Calculated properties

DFT (PBEsol) predicts that Ca4Ag4Ga in I4/mmm has a mass density of 4.81 g cm⁻³ and a density of states at the Fermi level of 0.65 per eV per atom.
r2SCAN meta-GGA predicts that CaCu$_2$Ga in Pnma, #62 has a formation energy of -0.27 eV/atom.
r2SCAN with independent particles and HSE06's gap, at long wavelengths gives Li$_3$Mg$_2$ZnN$_3$ in Imm2, #44 (gap: HSE06, wavelength: 400, thickness: 500) an index of refraction n(λ → ∞) at the independent-particle level of 2.15 and a zero-frequency birefringence at the independent-particle level of 0.006.
r2SCAN meta-GGA gives Sr2CoO3F in Aea2 a formation energy of -2.68 eV/atom.